compound & space group & functional & shear modulus G [GPa] & E [GPa] & measured \\
\hline
ReMoB2 & No. 109 & r2SCAN & 151 & 396 & - \\
BaSe3S4 & No. 143 & r2SCAN+rVV10 & 10 & 25 & - \\
Zn4GeTe5 & I-4 & r2SCAN+rVV10 & 4 & 12 & - \\
Ti6Sr2O13 & No. 12 & r2SCAN+U & 62 & 161 & - \\
Al7Hf2NaSi & No. 129 & r2SCAN & 64 & 152 & - \\
Sn3Pt2Mg & No. 122 & PBEsol & 35 & 93 & - \\
Zr5Si2C2N6 & No. 166 & r2SCAN & 172 & 418 & - \\
tellurium dioxide (TeO2) & No. 88 & PBEsol & 24 & 60 & TeO2 (P41212): Young's modulus = 45 GPa; TeO2 (amorphous): shear modulus = 20.6 GPa (298 K, ultrasonic) \\
Rb3TlCu2Nb2O2Te6 & P21 & r2SCAN & 6 & 16 & - \\
NaMgZnAlTe4 & Pc & r2SCAN & 12 & 32 & - \\
MnNi31O32 & No. 10 & r2SCAN+U & 106 & 273 & - \\
Zr3Pt3Sb4 & I-43d & r2SCAN & 53 & 141 & - \\
BiPtBa & No. 187 & r2SCAN & 19 & 51 & - \\
Bi2Ge2S7 & No. 1 & r2SCAN+rVV10 & 10 & 24 & - \\
Ga7Co16Hf6 & No. 225 & r2SCAN & 89 & 224 & - \\
Sn6Ir2Ni & No. 71 & r2SCAN & 42 & 112 & - \\
ordered GeTe0.4S1.6 & No. 81 & r2SCAN & 5 & 12 & - \\
Cs2MgTe2 & Ibam & r2SCAN+rVV10 & 5 & 13 & - \\
Ac3GeS2 & Immm & r2SCAN & 38 & 95 & - \\
Ti4W6O25 & Cmcm & r2SCAN & 34 & 91 & - \\
Hf10Y9N20 & No. 164 & r2SCAN & 127 & 316 & - \\
Hg2AgCsSi2Te6 & No. 2 & r2SCAN+rVV10 & 7 & 20 & - \\
Mn3Mg10O16 & No. 47 & r2SCAN+U & 101 & 245 & - \\
Mg2Cu2Li2PH4Br9 & No. 1 & r2SCAN & 5 & 14 & - \\